First-principles data

wurtzite-type Al₀.₈₃Sc₀.₁₇N with gadolinium substituted on 16.7% of the cation sites, fully relaxed Al₃₂Sc₈Gd₈N₄₈ supercell, one special quasi-random structure by PBEsol (remark: the same calculation in r2SCAN+rVV10 missed its lab check) → basal-plane high-frequency permittivity ε_∞,11, 3 ∥ c 5.70, ε_∞ parallel to c 5.87
AlN (wurtzite), Zn content 8.33% and Ti content 8.33% of cation sites, (0001) growth plane, +3% biaxial strain, disorder represented by a single quasi-random Al₄₀Zn₄Ti₄N₄₈ supercell by r2SCAN (remark: the same calculation in r2SCAN+rVV10 missed its lab check) → basal-plane high-frequency permittivity ε_∞,11, 3 ∥ c 4.78, ε_∞ parallel to c 5.14
wurtzite AlN with Cr on 8.33% of the cation sites, stress-free, one quasi-random Al44Cr4N48 cell by r2SCAN (remark: the same calculation in r2SCAN+rVV10 missed its lab check; the cell is held, and may deform if free) → basal-plane high-frequency permittivity ε_∞,11, 3 ∥ c 4.72, ε_∞ parallel to c 5.01
wurtzite-type Al₀.₆₇Sc₀.₃₃N with gallium substituted on 33.3% of the cation sites, fully relaxed Sc₁₆Al₁₆Ga₁₆N₄₈ supercell, one special quasi-random structure by LDA (remark: the same calculation in r2SCAN+rVV10 missed its lab check) → basal-plane high-frequency permittivity ε_∞,11, 3 ∥ c 5.74, ε_∞ parallel to c 5.98